[DFT (r2SCAN)] hexagonal Nb2VFe3 (space group P63/mmc): bulk modulus B = 188 GPa
[DFT (r2SCAN)] monoclinic KAuH (space group C2/m): hole eff. mass (33° from c) = 0.35 m_0, hole mass 13° off [101] = 3.5 m_0, hole eff. mass (b direction) = 4.9 m_0
[DFT (r2SCAN)] trigonal LaScZn2In2 (space group P3m1): width of the photon-energy range with hyperbolic dispersion = 0.00 eV, mean imaginary part of the interband dielectric function from 800 to 2500 nm = 35
[DFT (r2SCAN)] tetragonal Hf2MoCo (space group P4/mmm): imaginary dielectric function ε2 (interband only) at 3 eV = 20, imaginary dielectric function ε2 (interband only) at 5 eV = 13
[DFT (r2SCAN)] orthorhombic Pd5Cu6Zn (space group Immm): Fermi-level DOS projected onto Pd 4d orbitals (per eV per Pd atom) = 0.22, Fermi-level DOS projected onto Cu 3d orbitals (per eV per Cu atom) = 0.14, Fermi-level DOS projected onto Zn 3d orbitals (per eV per Zn atom) = 0.004
[DFT (r2SCAN)] Zr2Co3Ge2 (space group R3m): maximum spin moment within an atomic sphere = 1.34 μB
[r2SCAN+rVV10] tetragonal Cs2CaYbBi2 (space group P-4m2): density-of-states mass of conduction electrons = 0.36 m_0, effective density of states in the conduction band at 300 K = 5.4e+18 cm^-3, splitting between the lowest and second-lowest conduction bands = 0.21 eV, energy separation between the two highest valence bands = 0.00 eV
[hybrid DFT (HSE06)] Ti3NbO8 (space group C2/m): maximum absolute site-projected moment within Ti spheres = 0.61 μB
[DFT (r2SCAN)] triclinic Ba2As2TeO9 (space group P-1): shortest As–O distance = 1.65 Å, shortest Te–O distance = 1.93 Å, shortest Ba–O distance = 2.67 Å
[r2SCAN+rVV10] Cs3RbHg2Cl8 (space group P-3m1): energy separation between the two highest valence bands = 0.00 eV
[r2SCAN+rVV10] rhombohedral SnBiSb2 (space group R-3m): shortest Sn–Sb distance = 3.06 Å, shortest Bi–Sb distance = 3.15 Å
[r2SCAN+rVV10] Rb3Ca2PaTe6 (space group C2/m): EFG tensor eigenvalue Vzz for Ca = 0.28 ×10²¹ V/m², EFG asymmetry (Ca) = 0.40, Ca NQCC (absolute value) = 0.275 MHz, position of the highest-frequency peak in the calcium NQR spectrum = 0.058 MHz, EFG tensor eigenvalue Vzz for Pa = 1.98 ×10²¹ V/m², EFG asymmetry (Pa) = 0.24